rev-vdW-DF2//r²SCAN+rVV10 predicts that the reaction Hf(MeCp)2Me(OMe) → Hf(MeCp)2(OMe)* + Me* (Hf(MeCp)2Me(OMe) = methoxo(methyl)bis(methylcyclopentadienyl)hafnium) at a full inhibitor layer of acetic acid (bound by AcOH → C2H3O2* + ½ H2; 7.4 per nm²), less one molecule per cell, on bare W(110) (1.48 nm² cell) (remark: not checked against measurements; from a constrained structure, not a true saddle; the inhibitors move aside, over an unknown barrier) has a saddle-point energy relative to the isolated reactants of 3.71 eV, an activation barrier from the adsorbed state of 4.17 eV and a change in transition-state energy due to the inhibitor (inhibited − uninhibited, most favorable site on each) of 6.25 eV.
HSE06-D3(BJ)//r²SCAN+rVV10 gives the reaction O-[C4H12NSi]* + Hf(OtBu)4 → O-Hf(OtBu)3* + [C4H12NSi]OtBu (Hf(OtBu)4 = tetrakis(tert-butoxo)hafnium) at a full inhibitor layer of bis(dimethylamino)dimethylsilane (bound by SiMe2(NMe2)2 + H* → SiC4H12N* + C2H7N; 1.7 per nm²) on amorphous HfO₂ with 6.7×10¹⁴ OH/cm² (1.19 nm² periodic slab model) (remark: not checked against measurements; from a constrained structure, not a true saddle; one patch of a glass that a learned potential made) a saddle-point energy relative to the isolated reactants of 1.39 eV.
ωB97M-V//r²SCAN+rVV10 predicts that the reaction [C5H9O2]* + Ru(EtCp)2 → EtCp* + [C5H9O2]Ru(EtCp) (Ru(EtCp)2 = bis(ethylcyclopentadienyl)ruthenium) at a full inhibitor layer of pivalic acid (bound by tBuCOOH + OH* → C5H9O2* + H2O; 2.8 per nm²), less one molecule per cell, on amorphous SiO2 with 4.1 OH per nm² (1.45 nm² cell) (remark: not checked against measurements; from a constrained structure, not a true saddle; one patch of a glass that a learned potential made; the slab has a lower form) has a saddle-point energy relative to the isolated reactants of 4.11 eV and an activation barrier from the adsorbed state of 5.19 eV.
r²SCAN+rVV10 gives the reaction [C11H19O2]* + Mo(CO)6 → [C11H19O2]Mo(CO)5* + CO at a full inhibitor layer of 2,2,6,6-tetramethyl-3,5-heptanedione (enol) (bound by Hthd + OH* → C11H19O2* + H2O; 1.8 per nm²), less one molecule per cell, on amorphous Al₂O₃ with 7.2×10¹⁴ OH/cm² (1.11 nm² periodic slab model) (remark: not checked against measurements; one patch of a glass that a learned potential made; the slab has a lower form) a saddle-point energy relative to the isolated reactants of 1.17 eV, an activation barrier from the adsorbed state of 1.92 eV, an energy of the adsorbed products relative to the separated reactants of 0.58 eV and a reaction energy to the fully separated products, referenced to the separated reactants of 0.80 eV.
ωB97M-V//r²SCAN+rVV10 gives the reaction O-[C3H9Si]* + Ru(EtCp)2 → O-Ru(EtCp)* + [C3H9Si]EtCp (Ru(EtCp)2 = bis(ethylcyclopentadienyl)ruthenium) at a full inhibitor layer of (dimethylamino)trimethylsilane (bound by SiMe3(NMe2) + H* → SiC3H9* + C2H7N; 2.0 per nm²) on β-phase Si₃N₄(0001) covered by 6.0 OH and 6.0 NH per nm² (1.50 nm² periodic slab model) (remark: not checked against measurements; from a constrained structure, not a true saddle; the slab has a lower form) a saddle-point energy relative to the isolated reactants of 4.74 eV and an activation barrier from the adsorbed state of 5.48 eV.
rev-vdW-DF2//r²SCAN+rVV10 gives the reaction Ru(tmm)(CO)3 → Ru(tmm)(CO)2* + CO* (Ru(tmm)(CO)3 = tricarbonyl(trimethylenemethane)ruthenium) at a full inhibitor layer of thiophene (bound by thiophene → C4H4S*; 2.5 per nm²), less one molecule per cell, on bare Ru(0001) (1.57 nm² cell) (remark: not checked against measurements; from a constrained structure, not a true saddle; the inhibitors move aside, over an unknown barrier; the top may be a constrained point on the way into the layer) a saddle-point energy relative to the isolated reactants of -0.04 eV and a change in transition-state energy due to the inhibitor (inhibited − uninhibited, most favorable site on each) of 3.30 eV.
rev-vdW-DF2//r²SCAN+rVV10 gives the reaction MoCl5 → MoCl4* + Cl* at a full inhibitor layer of acetic acid (bound by AcOH → C2H3O2* + ½ H2; 6.7 per nm²), less one molecule per cell, on bare Cu(111) slab (1.48 nm² periodic slab model) (remark: not checked against measurements; the inhibitors move aside, over an unknown barrier; the top may be a constrained point on the way into the layer) a saddle-point energy relative to the isolated reactants of -0.85 eV and a change in transition-state energy due to the inhibitor (inhibited − uninhibited, most favorable site on each) of 1.54 eV.
rev-vdW-DF2 on r²SCAN+rVV10 geometries predicts that the reaction Si-O + HCl → Si-Cl + H-O of one molecule with one Si-O bond in phosphosilicate glass with one P to eight Si (modelled as Si32P4O74) (at one 1.63 Å bond picked for a low transition state, with the attacked Si bonded to 4 O, and the leaving O to 2 Si at an angle of 127° to the bond) (remark: barely checked against measurements; the glass is a bond-switching model; probably about 0.2 eV too low, to judge by coupled cluster on molecules) has a saddle-point energy (isolated molecule + pristine glass taken as zero) of 0.62 eV and a ΔE‡ relative to the molecule's lowest minimum beside the bond of 0.92 eV.
PBE0-D3(BJ) on r²SCAN+rVV10 geometries predicts that the reaction Si-N + NH3 → Si-NH2 + H-N of one molecule with one Si-N bond in amorphous Si2N2O (lowest found in a search over such bonds) (remark: barely checked against measurements; a learned potential made the glass; probably about 0.2 eV too low, to judge by coupled cluster on molecules) has a saddle-point energy (isolated molecule + pristine glass taken as zero) of -0.07 eV.
r²SCAN+rVV10 predicts that the reaction Si-CH3 + H2S → Si-SH + CH4 of one molecule with one Si-CH3 bond in hydrogenated amorphous SiCN with 39 atomic percent hydrogen (simulated as Si₃₆N₂₂C₂₈H₅₄) (attack on Si bonded to 1 N and 3 C, cleaving one 1.87 Å bond to C that carries 3 H and 1 Si, at 111°, 111° and 112° to that bond, site chosen for low TS energy) (remark: barely checked against measurements; the glass is a bond-switching model; probably about 0.2 eV too low, to judge by coupled cluster on molecules; the highest of 2 saddles; a higher saddle may lie on the way) has a saddle-point energy (isolated molecule + pristine glass taken as zero) of 1.30 eV and a ΔE‡ relative to the molecule's lowest minimum beside the bond of 1.60 eV.
rev-vdW-DF2//r²SCAN+rVV10 gives the reaction Ru(tmm)(CO)3 → C7H5O3Ru* + H* (by C-H scission; Ru(tmm)(CO)3 = tricarbonyl(trimethylenemethane)ruthenium) at a full inhibitor layer of acetic acid (bound by AcOH → C2H3O2* + ½ H2; 6.8 per nm²) on bare Co(0001) slab (1.47 nm² periodic slab model) (remark: not checked against measurements; an unconfirmed saddle; the inhibitors move aside, over an unknown barrier) a saddle-point energy relative to the isolated reactants of 2.64 eV, an activation barrier from the adsorbed state of 3.06 eV and a change in transition-state energy due to the inhibitor (inhibited − uninhibited, most favorable site on each) of 4.83 eV.
rev-vdW-DF2//r²SCAN+rVV10 gives the reaction HfCp2Me2 → C12H15Hf* + H* (by C-H scission; HfCp2Me2 = bis(cyclopentadienyl)dimethylhafnium) on bare C54-TiSi2(001) (1.57 nm² cell) (remark: r2SCAN+rVV10 missed its lab check on barriers; the slab has a lower form) a saddle-point energy relative to the isolated reactants of -0.79 eV and a largest barrier from a minimum on the path itself of 0.85 eV.
r²SCAN on r²SCAN+rVV10 geometries gives the reaction Si-CH3 + H2 → Si-H + CH4 of one molecule with one Si-CH3 bond in porous OSG (SiCOH) with CH3/Si = 2/3 (Si₂₇C₁₈O₄₅H₅₄ cell) (for one representative 1.84 Å Si–C bond, attacked Si coordinated by 3 O and 1 C, leaving C by 3 H and 1 Si, at 111°, 111° and 112° to the breaking bond) (remark: barely checked against measurements; the glass is a bond-switching model; other bonds change too; probably about 0.2 eV too low, to judge by coupled cluster on molecules) a saddle-point energy (isolated molecule + pristine glass taken as zero) of 3.00 eV and a ΔE‡ relative to the molecule's lowest minimum beside the bond of 3.00 eV.
r²SCAN+rVV10 gives the reaction La-O + H2O → La-OH + H-O of one molecule with one La-O bond in vitreous LaAlO₃ (single typical site, bond length 2.5 Å, first shell of target La: 8 O, of leaving O: 1 Al and 3 La, angles to the bond at O: 92°, 98°, 104°) (remark: barely checked against measurements; a learned potential made the glass; other bonds change too; probably about 0.2 eV too low, to judge by coupled cluster on molecules; the search is unsure in glasses with a metal; the attacked bond doesn't fully break; a higher saddle may lie on the way) a saddle-point energy (isolated molecule + pristine glass taken as zero) of 0.31 eV.
rev-vdW-DF2//r²SCAN+rVV10 gives the reaction Ru(EtCp)(dmpd) → Ru(dmpd)* + EtCp* (Ru(EtCp)(dmpd) = (2,4-dimethylpentadienyl)(ethylcyclopentadienyl)ruthenium) at a full inhibitor layer of acetylacetone (enol) (bound by Hacac → C5H7O2* + ½ H2; 3.4 per nm²) on clean TiN (100) facet (1.78 nm² periodic slab model) (remark: not checked against measurements; a surface atom is drawn up, over an unknown barrier; from a constrained structure, not a true saddle; its electronic state is in doubt) a saddle-point energy relative to the isolated reactants of 5.28 eV, an activation barrier from the adsorbed state of 5.79 eV and a change in transition-state energy due to the inhibitor (inhibited − uninhibited, most favorable site on each) of 4.66 eV.
r²SCAN+rVV10 predicts that the reaction Ru(EtCp)(dmpd) → Ru(EtCp)* + dmpd* (Ru(EtCp)(dmpd) = (2,4-dimethylpentadienyl)(ethylcyclopentadienyl)ruthenium) on bare Mo(110) slab (1.12 nm² periodic slab model) (remark: this method missed its lab check on barriers; a higher saddle may lie on the way) has a saddle-point energy relative to the isolated reactants of -3.08 eV and a largest barrier from a minimum on the path itself of 0.97 eV.
r²SCAN on r²SCAN+rVV10 geometries predicts that the reaction Al-N + NH3 → Al-NH2 + H-N of one molecule with one Al-N bond in vitreous AlN (lowest value found among bonds of this type) (remark: barely checked against measurements; a learned potential made the glass; probably about 0.2 eV too low, to judge by coupled cluster on molecules; the search is unsure in glasses with a metal; the molecule may have easier ways to react; the attacked bond doesn't fully break) has a saddle-point energy (isolated molecule + pristine glass taken as zero) of 0.33 eV.
PBE0-D3(BJ) on r²SCAN+rVV10 geometries gives the reaction Ti-O + H2O → Ti-OH + H-O of one molecule with one Ti-O bond in vitreous SrTiO₃ (lowest value found among bonds of this type) (remark: barely checked against measurements; a learned potential made the glass; probably about 0.2 eV too low, to judge by coupled cluster on molecules; the search is unsure in glasses with a metal; the molecule may have easier ways to react; the attacked bond doesn't fully break; a higher saddle may lie on the way) a saddle-point energy (isolated molecule + pristine glass taken as zero) of -0.64 eV.